First-principles data

NiAlTeO$_6$ (P4$_2$nm) / r2SCAN+U / nickel electric field gradient (V$_{zz}$) -13.1 ×10²¹ V/m² / η of the EFG at Ni 0.01 / absolute value of the nuclear quadrupole coupling constant of nickel 51.3 MHz / highest-frequency Ni NQR line 25.7 MHz / aluminum electric field gradient (V$_{zz}$) 1.91 ×10²¹ V/m² / η of the EFG at Al 0.65